## KCa7YCu7F32 (#3)
r2SCAN+U results
remark: the magnetic order is undecided
net moment: 0.0 μB per atom